| Formula | Symmetry | Theory | Energy span of the magnon dispersion [meV] |
|---|---|---|---|
| PtCsTeO$_6$ | P312 | r²SCAN | 16 |
| AlFeSm$_3$S$_7$ | P6$_3$ | r²SCAN | 35 |